[DFT (PBEsol)] TaSiC2 (space group P3m1), -0.8% biaxial strain in the (0001) plane: electronic density of states near the Fermi level (within about 0.4 eV) = 0.340 states/eV per atom, E_strained − E_unstrained = 2.153 meV per atom, average in-plane stress (σxx + σyy)/2 (tensile > 0) = -3.410 GPa
[vdW-DF-cx] orthorhombic Os₄O₅ (space group Cmcm): electronic density of states near the Fermi level (within about 0.4 eV) = 0.609 states/eV per atom
[DFT-LDA] tetragonal ZnLi₃Co₈Ge₄ (space group I4/mmm): electronic density of states near the Fermi level (within about 0.4 eV) = 0.714 states/eV per atom
[mBEEF] Sr3MnN3 (space group P63/m), spins alternating (0001) planes: electronic density of states near the Fermi level (within about 0.4 eV) = 0.416 states/eV per atom, largest on-site spin moment = 1.466 μ_B
[HSE06 hybrid DFT] rhombohedral Ge₃Sc₂Se₂Te₄ (space group R3m): electronic density of states near the Fermi level (within about 0.4 eV) = 0.127 states/eV per atom
[DFT-LDA] trigonal W₃NbS₃Se₅ (space group P3m1), at 2 GPa: electronic density of states near the Fermi level (within about 0.4 eV) = 0.230 states/eV per atom
[DFT (PBEsol)] orthorhombic Al₂CoIr₂VTi₂ (space group I222): electronic density of states near the Fermi level (within about 0.4 eV) = 0.562 states/eV per atom, electron spin polarization in an energy window around EF = -30.47 %, largest on-site spin moment = 1.630 μ_B, configurational energy relative to the ordered P4̄m2 structure containing 100% unlike pairs = 19.31 meV per atom
[DFT (PBEsol)] In5Ga2SbN8 (space group P3m1), on the lattice of In5Ga2AlN8: electronic density of states near the Fermi level (within about 0.4 eV) = 0.132 states/eV per atom